Simulation summary

crystal & system & theory & remark & principal ⁶⁹Ga hyperfine value (smallest in size) [MHz] & principal ⁶⁹Ga hyperfine value (middle in size) [MHz] & principal ⁶⁹Ga hyperfine value (largest in size) [MHz] \\
\hline
gallium nitride GaN & Na$_\text{Ga}$ defect, charge +1, spin 3/2, about C3v symmetry, nucleus: Ga with 4 N at 1.91 to 1.96 Å, 3.35 Å from the atom with the most spin, mean of 3 alike & HSE & the isotropic part lacks core polarization & -12.5 & -13.4 & -13.7 \\